Calculated properties

HSE06@PBE predicts that the (010) surface of InGa4P5 (Cm) (7.8 Å film) has a calculated band gap Eg of 1.94 eV. PBE0@PBE gives the (100) surface plane of ordered Hf0.5Zr0.5O2 (Pmmn) (3.6 Å thick film) an E_vac − E_VBM of 7.65 eV. PET-OMat-S+D3(BJ) (machine-learned potential) predicts that Al2GaAs2Sb (P3m1) has a softest optical mode frequency at q = 0 (negative if unstable) of 46.64 1/cm. GGA-PBEsol gives Zr-site Hf in ordered Zr0.5Ti0.5Si (Pmc21) (x_Hf = 12.5%) a density of states N(E) averaged over approximately EF ± 0.4 eV of 0.369 states/eV per atom. GGA-PBEsol predicts that Cl-site Te in rock salt muriate of potash (site fraction 1/16) has a total spin moment per cell of 1 Bohr magnetons. GGA-PBE gives the (0001) surface of C40 CrSi2 (P6222) (6.4 Å film) (remark: doubtful) a surface energy per unit area of 1.91 J/m². LDA predicts that an isolated sheet of In2TlI3 has a formation energy of -0.66 eV/atom. r²SCAN gives ordered Sn0.375Si0.125Ge0.5 (P-43m) (remark: doubtful: so small a gap may close between the k-points) a calculated band gap Eg of 0.07 eV. GGA-PBE predicts that Au2AgPd (P-6m2) has a density of states N(E) averaged over approximately EF ± 0.2 eV of 0.400 states/eV per atom and an average Fermi velocity of 7.960 10⁵ m/s. GGA-PBEsol predicts that the (11-20) surface plane of GaBSb2 (R3m) (4.0 Å thick film) has an average distance from each atom to its closest neighbor of 2.296 angstrom, a height difference between the highest and lowest nuclei in the film of 2.944 angstrom and a min. internuclear distance of 2.177 angstrom. GGA-PBEsol gives the (010) surface plane of AlSc2N3 (Immm) (8.9 Å thick film) an electron affinity χ of 3.31 eV. HSE06@PBE gives the (11-20) surface plane of ordered KBeAs0.5P0.5 (P-6m2) (7.6 Å thick film) an electron affinity χ of 1.83 eV.